Calculated properties

crystal  space group  case  theory  remark  result
disordered RuO2 layer on Ru(0001), with 3.8 OH per nm² (a model of ruthenium's native oxide)  -  reaction [C6H6N]* + HfCl4 → Cl* + [C6H6N]HfCl3 at a full inhibitor layer of aniline (bound by aniline + OH* → C6H6N* + H2O; 3.8 per nm²), 1.57 nm² cell  optB88-vdW//r²SCAN+rVV10  not checked against measurements; its electronic state is in doubt; one patch of a glass that a learned potential made  energy of the separated products relative to the separated reactants 0.97 eV
baddeleyite (ZrO2)  -  complex of a chlorine-on-oxygen substitution and the hydrogen interstitial, defect charge +2, O site with CN = 3, host d(O–Zr) = 2.05–2.16 Å  DFT (r2SCAN)  -  Bader effective charge of an individual O atom at a distance of 0.9 Å from the defect center -1.35 e; Bader effective charge of an individual Zr atom at a distance of 1.9 Å from the defect center 2.60 e; Bader effective charge of an individual Zr atom at a distance of 2.4 Å from the defect center 2.65 e; Bader effective charge of an individual O atom at a distance of 2.6 Å from the defect center -1.35 e; Bader effective charge of an individual O atom at a distance of 2.9 Å from the defect center -1.35 e; Bader effective charge of an individual Zr atom at a distance of 2.9 Å from the defect center 2.66 e
GaAs  F-43m, #216  (111) coherent twin boundary, rotational twin, 2% biaxial compressive strain in-plane  HSE06 on r²SCAN geometries  -  −eΔφ across the fault, going toward the cation face (φ = electrostatic potential) -0.004 eV
cubic BAs  F-43m, #216  silicon-on-arsenic substitution, -1 charge state, 1 × 10²⁰ defects per cm³, excluding phonon scattering by free carriers  HSE06 (partly with r²SCAN force constants) + T-matrix and Boltzmann transport  the same calculation in r2SCAN missed its lab check on dopants that give free carriers  avg. phonon-defect scattering rate (ΔIFC only, f = 1.5 THz) 0.0025 ns⁻¹; avg. phonon-defect scattering rate (ΔIFC only, f = 2 THz) 0.0090 ns⁻¹; avg. phonon-defect scattering rate (ΔIFC only, f = 3 THz) 0.074 ns⁻¹; avg. phonon-defect scattering rate (ΔIFC only, f = 4 THz) 0.71 ns⁻¹; avg. phonon-defect scattering rate (ΔIFC only, f = 6 THz) 3.5 ns⁻¹; avg. phonon-defect scattering rate (ΔIFC only, f = 8 THz) 3.9 ns⁻¹
amorphous phase of In-Ga-Zn-O with 5:1:6 cation stoichiometry  -  O atom (neighbours Ga at 2.02 Å (which has 4 O), Zn at 2.03 Å (4 O), In at 2.14 Å (5 O), In at 2.15 Å (5 O); 2.39 Å from the defect) at an O vacancy (charge 0; the missing O was bonded to 1 In, 1 Ga and 2 Zn; nearest metals Ga at 1.7 Å, In at 1.8 Å, Zn at 1.9 Å, Zn at 2.8 Å and Zn at 2.9 Å), broadening width 1 eV, energies corrected to reproduce the experimental peak in ZnO  r²SCAN with a full core hole  not checked against measurements; a learned potential made the glass  absolute height of the 1st of 3 peaks in the oxygen K-edge absorption spectrum 1.20 Mb; O K-edge absorption cross section at the 2nd of 3 peaks 0.71 Mb; σ_abs at the 3rd of 3 O K-edge peaks 0.39 Mb
gaseous InH(NMe2)  -  name: (dimethylamido)hydridoindium  ωB97X-D3(BJ)  -  In Hirshfeld charge 0.37 e; Hirshfeld charge on the terminal H atom bonded to the central In -0.13 e; NMe₂ fragment Hirshfeld charge -0.24 e; In Hirshfeld spin population 0.75; Hirshfeld spin population on the terminal H atom bonded to the central In 0.16; Hirshfeld ρ_spin(NMe₂) 0.10
adsorbed Ti(HBr)(NH2)Br2 on N/Ti-terminated TiN(100)  -  -  rev-vdW-DF2  this method missed its lab check  formation energy referenced to solid Ti and gas-phase HBr, NH3 and H2 -5.96 eV
self-trapped holes (a peroxide at charge +2) in amorphous In-Zn oxide (In:Zn = 1:3)  -  mean over sites at the top of the valence band  HSE06 (relaxed in HSE06)  a learned potential made the glass; not checked against measurements, and a related check on crystals missed  (+2/0) charge transition level below the CBM 1.29 eV; (+2/+1) charge transition level below the CBM 0.99 eV; (+1/0) charge transition level below the CBM 1.58 eV; (+2/0) charge transition level above the VBM 0.82 eV; (+2/+1) charge transition level above the VBM 1.11 eV; (+1/0) charge transition level above the VBM 0.52 eV